DFT results

| Crystal | Symmetry | Case | Functional | Remark | Result |
|---|---|---|---|---|---|
| Cs3F2Br | P-3m1 | -3% biaxial strain in the (10-10) plane | PBEsol+D3 | - | theoretical band-gap energy 4.43 eV |
| monoclinic LuSbS4 | C2/c | - | r2SCAN meta-GGA | - | minimum optical phonon frequency ω_min at the Γ point (imaginary modes negative) 66.94 cm⁻¹ |
| rhombohedral NaRuO3 | R-3c | - | r2SCAN meta-GGA | without LO-TO splitting | ω_max(Γ) 801 cm⁻¹ |
| hexagonal LaAuSn | P63/mmc | - | HSE06 hybrid DFT | - | theoretical band-gap energy 0.00 eV |